Within r²SCAN, ZrSnO<sub>4</sub> (Pc) is found to have a shear modulus of 85 GPa and a Young's modulus of 220 GPa.
Hf<sub>2</sub>Ti<sub>3</sub>GeO<sub>12</sub> (Cmm2) was studied in r²SCAN, where its density equals 6.46 g/cm³, its energy above competing phases equals 63 meV/atom and its cohesive energy equals 6.77 eV/atom.
Ta<sub>9</sub>WRe<sub>3</sub>Ru<sub>2</sub> (I4mm) was studied in r²SCAN, where its shear modulus equals 115 GPa and its Young's modulus equals 301 GPa.
the BiInTe(001) surface (Pnma) was studied in r²SCAN+rVV10, where its surface energy equals 0.18 J/m2.
Within r²SCAN, BeB<sub>2</sub> (P6<sub>3</sub>mc) is found to have a formation energy of -0.05 eV/atom. Experimentally, BeB2 (phase not stated) has a formation enthalpy of -15.5 kcal/mol (298 K).
Within r²SCAN, Ba<sub>2</sub>WO<sub>5</sub> (P4mm) is found to have a hydrostatic piezoelectric coefficient of 34.0 pC/N, a least principal strain coefficient in a field along the polar axis of 3.7 pC/N, a largest piezoelectric shear coefficient of 39.0 pC/N and a largest coupling of a shear thickness vibration of 15.1 %.
Within r²SCAN, Cs<sub>2</sub>SrGeO<sub>4</sub> (P2<sub>1</sub>/m) is found to have a volume of 20.9 Å³/atom.
Tl2Ca2Pb2Mg3Ge4S16 (I-42d) was studied in HSE, where its computed least direct gap equals 3.38 eV, its density equals 4.25 g/cm³ and its energy above competing phases equals 32 meV/atom.
Be<sub>2</sub>GeO<sub>4</sub> (I-42d) (bands: hse06, direction: fastest, kelvin: 300, field: 100, length: 50) was studied in ensemble Monte Carlo (on r²SCAN's valleys corrected by HSE06), where its mean velocity of electrons over their first 50 nm at 100 kV/cm equals 0.93 10⁷ cm/s and its electron mobility along the field by Monte Carlo equals 180 cm²/(V s).
stannite Cu2ZnGeS4 (I-42m) was studied in HSE, where its formation energy equals -0.58 eV/atom.
LuCdF5 (R-3) was studied in PBE0, where its electronic permittivity equals 2.41, its lowest optical vibration at Γ equals 49 cm⁻¹ and its highest vibration at Γ, with the longitudinal shift equals 545 cm⁻¹.
Ag2PdO3 (Imma) was studied in r²SCAN, where its formation energy equals -0.12 eV/atom.
Within r²SCAN+rVV10, the La<sub>2</sub>RuN<sub>3</sub>(100) surface (C2/c) is found to have a surface energy of 1.17 J/m2.
Within r²SCAN+U, NaAgCu<sub>2</sub>O<sub>4</sub> (P-1) is found to have a bulk modulus of 104 GPa.
the Li<sub>2</sub>Ba<sub>3</sub>Te<sub>2</sub>F<sub>4</sub>(103) surface (I4/mmm) was studied in r²SCAN, where its surface energy equals 0.50 J/m2.
Ba<sub>2</sub>GeAs<sub>2</sub>P<sub>2</sub> (I2<sub>1</sub>2<sub>1</sub>2<sub>1</sub>) was studied in r²SCAN, where its volume equals 28.4 Å³/atom.
Within r²SCAN+U+rVV10, Rb<sub>2</sub>WOF<sub>6</sub> (Cm) is found to have a density of 4.00 g/cm³ and an energy above competing phases of 7 meV/atom.
The (011) surface of MnCoSn (Cmcm) was studied in r²SCAN, where its surface energy equals 1.25 J/m2.
Within r²SCAN, Tb<sub>3</sub>Al (P6<sub>3</sub>/mmc) (remark: 4f moments left out; the magnetic order is undecided) is found to have a net magnetic moment of 0.17 μB/atom.
CrB-type YSi (Cmcm) was studied in r²SCAN, where its shear modulus equals 70 GPa and its Young's modulus equals 168 GPa.
Within r²SCAN, Sc<sub>12</sub>Hf<sub>4</sub>N<sub>15</sub> (Im-3m) is found to have a width of the hyperbolic range of photon energy of 0.00 eV, a chroma C* of 23, a lightness L* of 49, a redness a* of 19, a yellowness b* of 14 and a least plasma energy over polarisations of 3.58 eV.
Within HSE, CuAlSi2As4 (Pc) is found to have a computed least direct gap of 1.58 eV.
CaAl9Bi2Sb7Te (R3m) was studied in r²SCAN, where its density equals 4.60 g/cm³ and its cohesive energy equals 3.30 eV/atom.
Within G0W0 from r²SCAN, Li<sub>2</sub>SiS<sub>3</sub> (Cmc2<sub>1</sub>) is found to have a computed excess of the least direct gap over the band gap by G0W0 with spin-orbit coupling of 0.21 eV.